Within r²SCAN + harmonic transition-state theory, a near-interface As dangling bond back-bonded to three Ga atoms in HfO2/GaAs(110) (1.3 Å into the GaAs from interface 1, the upper (110) face of GaAs against HfO2, total charge +1, reaction: As-H + H on an anion → bare As + H2) (remark: one path at one site in one model; HSE06 and r2SCAN have different tops; only H's modes are counted; no tunnelling; not checked against measurements) is found to have a factor by which the forward reaction is faster with hydrogen than with deuterium at 125 °C of 3.9 and a factor by which the forward reaction is faster with hydrogen than with deuterium at 400 °C of 2.4.

Within r²SCAN + harmonic transition-state theory, a Si DB backed by three Si atoms near the Si(001)/HfO2 interface (0.6 Å into the Si from interface 1, the upper (001) face of Si against HfO2, total charge 0, reaction: Si-H + NH3 → Si-NH2 + H2) (remark: one path at one site in one model; the bonds that change differ from those named; only H's modes are counted, with one too many at the saddle; no tunnelling; not checked against measurements) is found to have a factor by which the forward reaction is faster with hydrogen than with deuterium at 125 °C of 1.7, a factor by which the forward reaction is faster with hydrogen than with deuterium at 400 °C of 1.3, a deuterium kinetic isotope effect (kH/kD) for the backward reaction at 125 °C of 0.8 and a deuterium kinetic isotope effect (kH/kD) for the backward reaction at 400 °C of 1.0.

an O vacancy near the o-HfO2(100)/a-Al2O3 interface (0.7 Å into the amorphous Al2O3 from interface 1, total charge +1, reaction: H in the O vacancy → the vacancy + H on a nearby anion) was studied in r²SCAN + harmonic transition-state theory (remark: one path at one site in one model; an end point may not be fully relaxed; only H's modes are counted, with one too many at the saddle; no tunnelling; not checked against measurements), where its factor by which the forward reaction is faster with hydrogen than with deuterium at 125 °C equals 0.5 and its factor by which the forward reaction is faster with hydrogen than with deuterium at 400 °C equals 0.7.

a near-interface Hf-O bond (regular, non-defective) in the HfO2/GaN(0001) stack (1.4 Å into the amorphous HfO2 from interface 1, the Ga face, (0001), of GaN against HfO2, total charge 0, reaction: among the atoms of Hf-O + H2, a step that breaks H-H and forms O-H, Hf-H and Hf-H) was studied in r²SCAN + harmonic transition-state theory (remark: one path at one site in one model; a more direct path may be much lower; only H's modes are counted; no tunnelling; not checked against measurements), where its factor by which the forward reaction is faster with hydrogen than with deuterium at 125 °C equals 2.7, its factor by which the forward reaction is faster with hydrogen than with deuterium at 400 °C equals 2.2, its deuterium kinetic isotope effect (kH/kD) for the backward reaction at 125 °C equals 2.9 and its deuterium kinetic isotope effect (kH/kD) for the backward reaction at 400 °C equals 2.0.

Within r²SCAN + harmonic transition-state theory, C_3≡C• dangling bond near the interface of SiO2 on diamond(111) (0.7 Å into the diamond from interface 1, total charge +1, reaction: C-H + H on an anion → bare C + H2) (remark: one path at one site in one model; only H's modes are counted; no tunnelling; not checked against measurements) is found to have a factor by which the forward reaction is faster with hydrogen than with deuterium at 125 °C of 4.1, a factor by which the forward reaction is faster with hydrogen than with deuterium at 400 °C of 2.0, a deuterium kinetic isotope effect (kH/kD) for the backward reaction at 125 °C of 1.3 and a deuterium kinetic isotope effect (kH/kD) for the backward reaction at 400 °C of 1.4.

a dangling bond of O3≡Si• type near the SiO2/Si0.5Ge0.5(001) interface (Si0.5Ge0.5 strained to Si) (3.6 Å into the amorphous SiO2 from interface 2, total charge 0, reaction: Si-H + HF → Si-F + H2) was studied in r²SCAN + harmonic transition-state theory (remark: one path at one site in one model; the reactants have a lower arrangement; only H's modes are counted; no tunnelling; not checked against measurements), where its factor by which the forward reaction is faster with hydrogen than with deuterium at 125 °C equals 3.5 and its factor by which the forward reaction is faster with hydrogen than with deuterium at 400 °C equals 2.3.

model 3 of the (Si2O)≡Si• dangling bond near the Si(001)/SiO2 interface (0.7 Å into the Si from interface 2, total charge -1, reaction: Si-H + H in a bond of the channel → bare Si + H2) was studied in r²SCAN + harmonic transition-state theory (remark: one path at one site in one model; the bonds that change differ from those named; more than one step, with one saddle converged; only H's modes are counted; no tunnelling; the same calculation in HSE06 missed its lab check), where its factor by which the forward reaction is faster with hydrogen than with deuterium at 125 °C equals 3.3 and its factor by which the forward reaction is faster with hydrogen than with deuterium at 400 °C equals 2.1.

an O vacancy near the o-HfO2(100)/a-SiO2 interface (0.6 Å into the amorphous SiO2 from interface 1, total charge +1, reaction: H in the O vacancy → the vacancy + H on a nearby anion) was studied in r²SCAN + harmonic transition-state theory (remark: one path at one site in one model; only H's modes are counted, with one too many at the saddle; no tunnelling; not checked against measurements), where its factor by which the forward reaction is faster with hydrogen than with deuterium at 125 °C equals 0.9, its factor by which the forward reaction is faster with hydrogen than with deuterium at 400 °C equals 1.0, its deuterium kinetic isotope effect (kH/kD) for the backward reaction at 125 °C equals 1.7 and its deuterium kinetic isotope effect (kH/kD) for the backward reaction at 400 °C equals 1.4.

a single O vacancy near where Al2O3 meets the In-terminated (001) face of InP (5.8 Å into the amorphous Al2O3 from interface 1, the upper cation-terminated (001) face of InP against Al2O3, total charge +1, reaction: H in the O vacancy → the vacancy + H on a nearby anion) was studied in r²SCAN + harmonic transition-state theory (remark: one path at one site in one model; only H's modes are counted; no tunnelling; not checked against measurements), where its factor by which the forward reaction is faster with hydrogen than with deuterium at 125 °C equals 1.7 and its factor by which the forward reaction is faster with hydrogen than with deuterium at 400 °C equals 1.5.